DFT results

Compound & Space group & Case & Method & Result & lab value \\
\hline
magnesium mercury telluride Mg$_4$HgTe$_5$ & No. 166 & pressurized to 1 GPa & DFT-r2SCAN & unit-cell parameter a 4.198 angstrom; c 51.80 angstrom; density ρ 5.896 g/cc; mean nearest-neighbour (NN) spacing 2.968 angstrom; min. Hg–1NN distance 3.041 angstrom; longest Hg bond length in the first coordination shell 3.041 angstrom & - \\
IrPd3 & Pm-3m & - & DFT-r2SCAN & unit-cell parameter a 3.890 angstrom; density ρ 14.43 g/cc; mean nearest-neighbour (NN) spacing 2.751 angstrom & - \\
4H-ZnS & No. 186 & -1% strain applied along the [0001] axis & DFT-PBEsol & unit-cell parameter a 3.796 angstrom; c 12.27 angstrom; density ρ 4.225 g/cc; mean nearest-neighbour (NN) spacing 2.314 angstrom; min. Zn–1NN distance 2.311 angstrom; longest Zn bond length in the first coordination shell 2.319 angstrom & unstrained ZnS (4H, P63mc): a = 3.82, c = 12.48 Å; unstrained ZnS (phase not stated): density 4.1 g/cm³ (Ag-activated, small amount) \\
AgScInAl intermetallic & No. 47 & - & DFT-r2SCAN & unit-cell parameter a 4.250 angstrom; b 4.251 angstrom; c 4.285 angstrom; density ρ 6.320 g/cc; mean nearest-neighbour (NN) spacing 3.005 angstrom; min. Ag–1NN distance 3.005 angstrom & - \\
BaSrNi$_2$Zn$_2$Ge$_4$ & No. 21 & pressurized to 12 GPa & DFT-r2SCAN & unit-cell parameter a 5.823 angstrom; b 10.13 angstrom; c 5.826 angstrom; density ρ 7.381 g/cc; mean nearest-neighbour (NN) spacing 2.560 angstrom; min. Sr–1NN distance 3.172 angstrom & - \\
AsOF & Cc & at 8 GPa & HSE06+D3 & unit-cell parameter a 4.232 angstrom; b 8.458 angstrom; c 4.324 angstrom; density ρ 4.729 g/cc; mean nearest-neighbour (NN) spacing 1.777 angstrom; min. F–1NN distance 1.799 angstrom & - \\
scandium indium nitride Sc$_3$InN$_4$ & No. 15 & - & DFT-r2SCAN & unit-cell parameter a 11.12 angstrom; b 6.440 angstrom; c 5.579 angstrom; density ρ 5.388 g/cc; mean nearest-neighbour (NN) spacing 2.232 angstrom; lattice angle β of the conventional cell 109.4 ° & - \\
Cd4ZnHgSe5Te & Cm & -1.5% uniaxial strain along [001] & DFT-HSE06 & unit-cell parameter a 16.19 angstrom; b 4.358 angstrom; c 10.20 angstrom; density ρ 5.923 g/cc; mean nearest-neighbour (NN) spacing 2.615 angstrom; min. Hg–1NN distance 2.660 angstrom & - \\
AlBN$_2$ & No. 25 & pressurized to 8 GPa & r2SCAN+rVV10 & unit-cell parameter a 2.725 angstrom; b 5.539 angstrom; c 4.978 angstrom; density ρ 2.909 g/cc; mean nearest-neighbour (NN) spacing 1.525 angstrom; min. Al–1NN distance 1.714 angstrom & - \\
YMoNi$_{11}$ intermetallic & No. 44 & - & DFT-PBE & unit-cell parameter a 4.666 angstrom; b 8.244 angstrom; c 8.330 angstrom & - \\
ZnIn2GeO6 & R3 & -0.8% uniaxial strain along [0001] & DFT-HSE06 & unit-cell parameter a 5.280 angstrom; c 13.89 angstrom; density ρ 6.888 g/cc; mean nearest-neighbour (NN) spacing 1.961 angstrom; min. In–1NN distance 2.110 angstrom; longest In bond length in the first coordination shell 2.244 angstrom & - \\
InAlNSb & No. 156 & - & DFT-r2SCAN & unit-cell parameter a 3.390 angstrom; c 16.25 angstrom; density ρ 5.700 g/cc; mean nearest-neighbour (NN) spacing 2.331 angstrom & - \\